Simulation summary

crystal & symmetry & case & functional & remark & result \\
\hline
β-Ga2O3 & C2/m & Be on Ga's site next to Si on Ga's site, charge +1, spin 1/2, on the Ga site with 4 O at a mean 1.84 Å and the Ga site with 4 O at a mean 1.84 Å, about Cs symmetry, nucleus: O with 1 Be at 1.60 Å and 2 Ga at 1.83 to 1.93 Å, 2.7 Å from the atom with the most spin, mean of 2 alike & r²SCAN on HSE06 geometries & in a test radical the isotropic part was over 25% off the all-electron value & a_iso(¹⁷O) -5.66 MHz; electron–nuclear dipolar coupling constant T for ¹⁷O (A∥ = A_iso + 2T) -7.13 MHz \\
monoclinic ZrO2 & P21/c & Te on O's site, charge +1, spin 1/2, on the O site with 3 Zr at a mean 2.09 Å, about C1 symmetry, nucleus: O with 3 Zr at 2.05 to 2.18 Å, 3.24 Å from the atom with the most spin & HSE06 & this charge is never the stable one & a_iso(¹⁷O) -5.74 MHz; electron–nuclear dipolar coupling constant T for ¹⁷O (A∥ = A_iso + 2T) -2.64 MHz; e²qQ/h for ¹⁷O -0.83 MHz; asymmetry of the EFG tensor 0.52; Voronoi spin population of the atom 0.027 electrons; net s-electron spin within the atom's projector augmented-wave sphere 0.001 electrons \\
HZO (HfZrO4) & Pc, no. 7 & Cr substituting for Hf (Cr_Hf), polar orthorhombic phase, Hf and Zr in alternate (001) planes, charge +1, spin 1/2, about C1 symmetry, nucleus: O with 1 Cr at 1.83 Å, 1 Hf at 2.09 Å and 1 Zr at 2.24 Å, 1.83 Å from the atom with the most spin & DD-PBE0 on HSE06 geometries & may be spin-contaminated & a_iso(¹⁷O) 3.90 MHz; electron–nuclear dipolar coupling constant T for ¹⁷O (A∥ = A_iso + 2T) -5.48 MHz; e²qQ/h for ¹⁷O -3.90 MHz; Voronoi spin population of the atom 0.001 electrons \\
m-hafnium oxide & - & Li–La complex (Li_i–La_Hf), charge +1, spin 1/2, about C1 symmetry, nucleus: O with 1 Li at 2.02 Å, 2 Hf at 2.03 to 2.11 Å, 1 O at 2.13 Å and 1 La at 2.45 Å, 2.13 Å from the atom with the most spin & r²SCAN on HSE06 geometries & in a test radical the isotropic part was over 25% off the all-electron value & a_iso(¹⁷O) -70.7 MHz; electron–nuclear dipolar coupling constant T for ¹⁷O (A∥ = A_iso + 2T) -60.4 MHz \\
corundum (alumina) & - & Cu–Ca complex (Cu_i–Ca_Al), charge +1, spin 1/2, about C1 symmetry, nucleus: O with 4 Al at 1.88 to 2.09 Å and 1 Cu at 2.02 Å, 2.02 Å from the atom with the most spin & r²SCAN on HSE06 geometries & in a test radical the isotropic part was over 25% off the all-electron value & a_iso(¹⁷O) -13.4 MHz; electron–nuclear dipolar coupling constant T for ¹⁷O (A∥ = A_iso + 2T) -7.34 MHz \\
rock-salt magnesium oxide & - & Ti–Na complex (Ti_Mg–Na_Mg), charge -1, spin 1, about C2v symmetry, nucleus: O with 5 Mg at 2.03 to 2.10 Å and 1 Ti at 2.20 Å, 2.2 Å from the atom with the most spin, mean of 2 alike & r²SCAN on HSE06 geometries & in a test radical the isotropic part was over 25% off the all-electron value & a_iso(¹⁷O) -2.37 MHz; electron–nuclear dipolar coupling constant T for ¹⁷O (A∥ = A_iso + 2T) 1.57 MHz \\
rutile titanium dioxide & - & vanadium substituting for Ti, charge -1, spin 1, about D2h symmetry, nucleus: O with 2 Ti at 1.91 to 1.93 Å and 1 V at 2.00 Å, 2.0 Å from the atom with the most spin, mean of 2 alike & r²SCAN on HSE06 geometries & in a test radical the isotropic part was over 25% off the all-electron value & a_iso(¹⁷O) 1.91 MHz; electron–nuclear dipolar coupling constant T for ¹⁷O (A∥ = A_iso + 2T) 1.16 MHz \\
hafnon (hafnium silicate) & - & P–N complex (P_Si–N_O), charge -1, spin 1/2, about C1 symmetry, nucleus: O with 1 P at 1.55 Å and 2 Hf at 2.24 Å, 2.24 Å from the atom with the most spin & HSE06 & this charge is never the stable one & a_iso(¹⁷O) 8.00 MHz; electron–nuclear dipolar coupling constant T for ¹⁷O (A∥ = A_iso + 2T) -1.07 MHz; e²qQ/h for ¹⁷O -5.28 MHz; asymmetry of the EFG tensor 0.48; Voronoi spin population of the atom 0.045 electrons; net s-electron spin within the atom's projector augmented-wave sphere -0.001 electrons \\